First-principles data

* amorphous SiO2 with 4.1 OH per nm², band of the antisymmetric deformation of CH3 bonded to O (2 modes per cell) at the reacting site after the step O-H* + SiMe3(OMe) → O-SiMe2(OMe)* + CH4, 1.5 nm² cell: rev-vdW-DF2 (remark: not checked against measurements; one small patch, and a learned potential made the glass; the product may have lower forms) infrared intensity (per cell, field normal to the surface) 4.1 km/mol